DFT results

α-quartz SiO2 [P3_221, trigonal], H at an interstitial site (H_i), charge 0, spin 1/2, about C2 symmetry, nucleus: Si with 4 O at 1.61 to 1.62 Å, 2.47 Å from the atom with the most spin, mean of 2 alike; hybrid DFT (HSE06) (remark: this charge is never the stable one); N↑ − N↓ in the atom's Voronoi cell -0.001 electrons; site-projected net spin of s character (PAW sphere) -0.001 electrons; p-projected spin magnetization within the atom's PAW sphere -0.002 electrons; d-orbital spin population in the atom's PAW sphere -0.001 electrons